| Compound | Symmetry | Theory | Formation energy [eV/atom] |
|---|---|---|---|
| hexagonal Al$_{3}$AuHf$_{3}$Si$_{2}$ | No. 189 | SCAN+rVV10 | -0.63 |
| hexagonal GaPtZr | No. 194 | DFT-HSE06 | -1.06 |
| tetragonal CuH$_{2}$K | No. 122 | PET-MAD-S 1.6+D3(BJ) (machine-learned potential) | -0.13 |
| trigonal Al$_{2}$Cd$_{2}$Se$_{5}$ | No. 164 | r2SCAN+D3(BJ) | -0.83 |
| hexagonal AlNNb$_{2}$ | No. 194 | PET-OMat-S (machine-learned potential) | -0.70 |
| rhombohedral AlB$_{6}$Zr$_{2}$ | No. 166 | DFT-r2SCAN | -0.67 |
| hexagonal Rh$_{3}$Sn$_{2}$Y | No. 183 | DFT-r2SCAN | -0.73 |
| tetragonal Al$_{3}$CuP$_{2}$Se$_{2}$ | No. 115 | DFT-PBEsol | -0.58 |
| tetragonal Cu$_{2}$In$_{2}$NiPdZr$_{2}$ | No. 115 | OFR2 | -0.44 |
| cubic AuIn$_{8}$Ni$_{3}$ | No. 221 | DFT-r2SCAN | -0.22 |
| monoclinic HgPb$_{2}$S$_{5}$Sn$_{2}$ | No. 8 | r2SCAN+rVV10 | -0.54 |
| trigonal CdCl$_{6}$SbTl | No. 149 | DFT (LDA) | -1.10 |